Calculated properties

Formula & Space group & System & Theory & Remark & Energy per atom referenced to the I4mm atomic arrangement [meV atom⁻¹] \\
\hline
BaSrTi2O6 & No. 123 & P4/mmm order with 33% unlike pairs & rigid-ion Morse (force field) & doubtful & -5.665 \\